First-principles data

With r2SCAN+rVV10//rev-vdW-DF2, we obtain for N2O* → NO* + N* on Ru(0001) precovered with 9.8 O/nm² (cell cross-section 1.02 nm^2) (remark: the same calculation in rev-vdW-DF2 missed its lab check on clean surfaces' barriers; the barrier may be too high, as the path starts above the reactants' lowest state) a forward activation barrier from the adsorbed reactant of 0.96 eV, a reverse activation energy relative to the separately adsorbed products of 1.93 eV, a transition-state energy relative to the gas-phase reactant of 0.07 eV and an ETS(covered) − ETS(clean), both relative to the gas phase of 1.43 eV.